Computed values

[PBE] Au3 Co1 (space group Pm-3m, #221) (remark: not the ground state; doubtful: it includes the strain energy of another functional's geometry): enthalpy of mixing ΔH_mix with respect to pure Fm-3m gold and Fm-3m cobalt = 249.4 meV/atom